{"compound": "Pd5YCaGe2", "space_group": "P4/mmm", "system": "point defect Al_Ge, 1-in-8 replacement", "method": "HSE06", "energy of substitution [eV]": -0.21}
{"compound": "Ca5SrTe6", "space_group": "C2/m", "system": "point defect Bi_Te (site 1 of 2), 1-in-18 replacement", "method": "r2SCAN", "energy of substitution [eV]": 3.00}